Computed values

Calculations on the (001) surface of CsNaMgO₂ [C2/c] (9.7 Å slab) with HSE06 yield a calculated bandgap energy of 2.71 eV.

With v2-sregTM, we obtain for a neutral O interstitial in Sr2Pd3InGe4 [P-4m2] (30-atom cell) a near-Fermi-level density of states (DOS, window half-width ≈ 0.4 eV) of 0.401 states/eV per atom.

With HSE06, we obtain for a 2D sheet of PdGeS₃ [Cmc2₁] (N = 3 layers) (remark: doubtful: the cell may not be fully relaxed) a calculated minimum vertical band gap of 2.155 eV.

Calculations on Ni_Pd in HfPdCu [P4/nmm] (sublattice concentration 1/8) with PET-OMat-S (machine-learned potential) yield an energy of substitution of 0.63 eV.

Calculations on Te_Zr⁰ in a sheet of ZrTeS₄ (relative to the pure elements, supercell of 36 atoms) with HSE06 (remark: doubtful: it includes the strain energy of another functional's geometry) yield an E_form of 5.81 eV.

Calculations on Sb_W (11-fold site) in WAl₄ [Cm] (sublattice concentration 1/6) with r2SCAN yield an energy of substitution of 2.88 eV.

With HSE06, we obtain for a (110)-oriented film of MgZrZn₂ (film thickness ~12 Å) a near-Fermi-level density of states (DOS, window half-width ≈ 0.2 eV) of 0.392 states/eV per atom.

Calculations on V_Fe⁰ in ZrFe₆Ge₆ [P6/mmm] (relative to the pure elements, supercell of 39 atoms) with PET-OMat-S (machine-learned potential) (remark: not the ground state) yield an E_form of 0.76 eV.

With HSE06, we obtain for MgZnSiO4 [C2/m] a calculated maximum gap around the Fermi energy of 5.213 eV and a calculated electronic gap between occupied and empty levels of 5.213 eV.

Calculations on the (010) surface of Sr2ScZrO6 [P21/c] (5.8 Å film) with HISS (remark: doubtful: it includes the strain energy of another functional's geometry) yield a surface energy σ of 1.12 J m-2.

Calculations on a neutral Hf vacancy in SnHf2MoS8 [C2/m] (24-atom cell, from the pure elements) with PBEsol yield an E_form of 7.15 eV.

Calculations on a (110)-oriented film of Nb₅Pd₄As₄ (film thickness ~7 Å) with r2SCAN yield a vacuum work function of 4.14 eV.

Calculations on a neutral Co-on-Ru antisite in RuCo2AlC [P4/mmm] (30-atom cell, from the pure elements) with HSE06 (remark: doubtful: it includes the strain energy of another functional's geometry) yield an E_form of 0.36 eV.

With r2SCAN, we obtain for the (101̄0) surface of Fe₂Co [P3̄m1] (6.9 Å slab) a total magnetic moment per atom of 2.50 Bohr magnetons per atom.

With r2SCAN, we obtain for the (110) surface of C49 hafnium digermanide (7.3 Å slab) a vacuum work function of 3.27 eV.

With LDA, we obtain for Br_C in MAX-phase Ti₂GaC (sublattice concentration 1/8) (remark: doubtful: it includes the strain energy of another functional's geometry) an energy of substitution of 3.15 eV.

Calculations on the (112̄0) surface of AlNbC₂ [R3̄m] (6.2 Å slab) with HSE06 yield an E_vac − E_VBM of 4.47 eV.

With r2SCAN, we obtain for the (001) surface of CrSbS₃ (chromium antimony trisulfide) [Pnma] (18.8 Å slab) a total magnetic moment per atom of 0.60 Bohr magnetons per atom.

With r2SCAN, we obtain for Cd_Pd in TiPt₉Pd₂ [P4/mmm] (sublattice concentration 1/4) an energy of substitution of -0.79 eV.

Calculations on MoFeRhNi [I4̄m2] with PBEsol+DMFT yield a highest long-lived on-site d-electron moment in the paramagnetic (PM) phase of 1.642 Bohr magnetons, a largest instantaneous d-electron local moment of 2.278 Bohr magnetons and a quasi-particle mass in units of the bare band mass of 2.968.

With r2SCAN, we obtain for a (0001)-oriented film of TaNi₃ (thickness ~13 Å, Fe replacing the outermost Ni atoms) a calculated bandgap energy of 0.00 eV.

Calculations on a vanadium-on-titanium substitution in Rb₂Cu₂TiS₄ [P4₂/mcm] (sublattice concentration 1/4) with r2SCANh yield a calculated electronic gap between occupied and empty levels of 1.286 eV, a total spin moment ms of the cell of 1 Bohr magnetons and a maximum site-projected spin moment of 0.983 Bohr magnetons.

With PBEsol, we obtain for the (010) surface of Ba2IrO3 [Immm] (8.0 Å film) a vacuum work function of 2.30 eV.

With PBEsol, we obtain for As substituting for S (site 3 of 3) in Y3MnAlS7 [P63] (1 in 14) (remark: not the ground state; doubtful: the moment doesn't fit the electron count, so bands are partly filled on this k-mesh) a total spin moment ms of the cell of 8.5 Bohr magnetons and a maximum site-projected spin moment of 3.694 Bohr magnetons.

With PET-OMat-S (machine-learned potential), we obtain for LaMn₃Ge₂ [P6₃/mmc] a Hill shear modulus of 45.84 GPa, a Young's modulus E in the Hill approximation of 117.4 GPa, a single-crystal elastic constant C11 of 156.4 GPa, a single-crystal elastic constant C12 of 97.37 GPa, a single-crystal elastic constant C13 of 37.79 GPa and a single-crystal elastic constant C33 of 152.0 GPa.

With LDA, we obtain for the (110) surface of TiFeCoSn [F-43m] (8.5 Å film) (remark: doubtful) a vacuum work function of 4.83 eV.

With PBEsol, we obtain for MnFe₈Co₃Ni₄ [P4mm] (remark: doubtful) a single-crystal elastic constant C13 of 160.6 GPa, a single-crystal elastic constant C33 of 298.5 GPa, a single-crystal elastic constant C44 of 140.3 GPa, a maximum site-projected spin moment of 2.547 Bohr magnetons and a VRH Poisson's ratio of 0.288.

With rev-vdW-DF2, we obtain for Sn_P (site 4 of 6) in RuP₃ [P1̄] (sublattice concentration 1/36) (remark: doubtful: it includes the strain energy of another functional's geometry) an energy of substitution of 2.46 eV.

Calculations on Cs₂AlH₄F [P4/mmm] with SevenNet-l3i5 (machine-learned potential) yield a Debye temperature from elastic wave velocities of 214.2 K.

With GW (G0W0 from r2SCAN), we obtain for Ir_Ga in alpha-gallium(III) oxide [R3̄c] (sublattice concentration 1/16) a calculated electronic gap between occupied and empty levels of 2.863 eV.

Calculations on Si_P (10-fold site) in Cs₃RbCu₂P₂ [Pm] (sublattice concentration 1/8) with r2SCAN yield an energy of substitution of 2.08 eV.

Calculations on Ti₂Co₃Ir₃ [R3̄m] with HSE06 yield a near-Fermi-level density of states (DOS, window half-width ≈ 0.4 eV) of 0.585 states/eV per atom, a Hill shear modulus of 164.1 GPa, a Young's modulus E in the Hill approximation of 412.0 GPa, a single-crystal elastic constant C11 of 538.4 GPa, a single-crystal elastic constant C12 of 169.7 GPa and a single-crystal elastic constant C13 of 138.2 GPa.